Calculated properties

Ba2SbNbO6 (C2/m) by r²SCAN -> average Sb-site bond length (6 nearest neighbors) 2.284 Å
ordered Ga0.6Al0.4As0.8Sb0.2 (R3m) by TM (remark: doubtful: the cell isn't fully relaxed) -> electron band mass 0.07 mₑ
SnGe4C7 (P3m1) by GFN1-xTB (tight binding) -> density of states within about 0.4 eV of the Fermi energy 0.161 states/eV per atom
ordered Ba0.5Sr0.5LaPt4 (Immm), on the lattice of BaSrLa2Au8 by r2SCAN+SOC -> density of states within about 0.4 eV of the Fermi energy 0.558 states/eV per atom
HgLiKS2 (I-4m2) by GGA-PBEsol -> formation energy from the elements -0.89 eV per atom
B7AlN4P4 (P3m1) by r²SCAN -> formation energy from the elements -0.46 eV per atom
ZrCa6Se8 (Fm-3m), at 4 GPa by DFT-LDA -> calculated minimum vertical band gap 1.177 eV
C40 vanadium disilicide (P6_222) by SevenNet-l3i5 (machine-learned potential) -> softest optical mode frequency at q = 0 (negative if unstable) 122.0 cm⁻¹
nickel monosilicide (NiSi) (I4_1/amd) by BLYP -> density of states within about 0.2 eV of the Fermi energy 0.562 states/eV per atom, mean magnitude of the group velocity on the Fermi surface 4.468 10⁵ m/s
RhTaZr2 (Cmmm) by HSE -> calculated electronic band gap 0.00 eV
SnAg2BeTeSe3 (P1) by GGA-PBEsol -> electron band mass 0.06 mₑ
BiInRb2BrCl5 (P1) by HSE -> density 3.362 g/cm3, mean NN distance 2.889 Å, unit-cell parameter a 8.086 Å, length of lattice vector b 7.890 Å, unit-cell parameter c 8.131 Å, average Cl nearest-neighbor distance 2.720 Å
Ti4AgAl3 (I4/mmm) by HISS -> density of states within about 0.2 eV of the Fermi energy 0.630 states/eV per atom
Mg4KSb3 (R-3m), +2% biaxial strain in the (0001) plane by MACE-MPA-0+D3(BJ) (machine-learned potential) -> strain energy per atom 5.136 meV atom⁻¹, average in-plane stress (σxx + σyy)/2 (tensile > 0) 1.384 GPa
Ge3Si2C (I-4m2), at 2.5 GPa by GFN1-xTB (tight binding) -> cell volume per atom 19.2 Å^3/atom
NaLi3Se2 (P-4m2) by rMGGAC (remark: doubtful) -> electron band mass 0.43 mₑ
ordered Zn2SbI0.5Br0.5 (I-4) by GGA-PBEsol -> elastic modulus C13 26.68 GPa, elastic modulus C33 51.30 GPa, elastic modulus C44 16.77 GPa, isotropic Poisson ratio (VRH) 0.325, polycrystalline P-wave velocity 3.182 km/s, polycrystalline transverse sound velocity 1.621 km/s
ordered K0.5Li0.5CuBr2 (I222) by HSEsol -> softest optical mode frequency at q = 0 (negative if unstable) 23.57 cm⁻¹
B2NP (P-4m2), at 6 GPa by PET-OMAD-S (machine-learned potential) -> lattice thermal conductivity (κxx + κyy + κzz)/3 at 300 K 114.5 W/(m K), κph(300 K) perpendicular to the c axis 117.0 W/(m K), lattice contribution to the c-axis thermal conductivity at 300 K 109.5 W/(m K), mean κ_lat of the monoisotopic crystal at T = 300 K 122.4 W/(m K)
SnPd2Ag2Sb (P4mm) by HSE -> softest optical mode frequency at q = 0 (negative if unstable) 49.01 cm⁻¹
Al2Pt3Sc (P4/mmm) by HSE -> calculated electronic band gap 0.00 eV
B2 MgAu, +2.25% biaxial strain in the (001) plane, other dimensions held by WC -> density of states within about 0.2 eV of the Fermi energy 0.287 states/eV per atom, mean magnitude of the group velocity on the Fermi surface 13.54 10⁵ m/s, strain energy per atom 9.730 meV atom⁻¹, average in-plane stress (σxx + σyy)/2 (tensile > 0) 3.963 GPa
ordered Si0.5Ge0.125Sn0.375 (Cmm2), +4.5% biaxial strain in the (001) plane by GFN1-xTB (tight binding) (remark: without LO-TO splitting) -> highest phonon wavenumber at q = 0 (without LO–TO splitting) 423 cm⁻¹
ordered In2Si1.5Ge0.5O7 (Pm) by r²SCAN -> formation energy from the elements -2.26 eV per atom